compound, system, method, remark, result
overlayer of (CH3)3CN on the Si-terminated hexagonal MoSi2(10-11) surface, cell cross-section 1.07 nm^2, r2SCAN+rVV10//rev-vdW-DF2, "not checked against measurements; the surface itself rearranges; a forced packing, past saturation; may be far too high, as forms that rebuild the surface were set aside", "mean formation energy per adsorbate (5.6 per nm², against CH4(g), NH3(g) and H2(g)) 4.12 eV"
adlayer of TiCp on Al-terminated Al3Ti(110), cell cross-section 1.87 nm^2, r2SCAN+rVV10//rev-vdW-DF2, not checked against measurements; may include the slab's own magnetism; the program warned about an electronic state, "mean formation energy per adsorbate (3.7 per nm², against Ti(s), CH4(g) and H2(g)) 4.59 eV"
Rh(211) with an adlayer of Al atoms, cell cross-section 1.07 nm^2, rev-vdW-DF2, not checked against measurements, "mean formation energy per adsorbate (0.9 per nm², against Al(s)) -2.13 eV; mean formation energy per adsorbate (3.7 per nm², against Al(s)) -2.12 eV; mean formation energy per adsorbate (5.6 per nm², against Al(s)) -2.04 eV; mean formation energy per adsorbate (7.5 per nm², against Al(s)) -1.88 eV; mean formation energy per adsorbate (11.2 per nm², against Al(s)) -1.69 eV; mean formation energy per adsorbate (15.0 per nm², against Al(s)) -1.28 eV"
an adlayer of atomic C on Al-terminated θ-CuAl2(001), 1.46 nm² cell, RPBE//rev-vdW-DF2, not checked against measurements, "mean formation energy per adsorbate (0.7 per nm², against CH4(g) and H2(g)) 2.09 eV"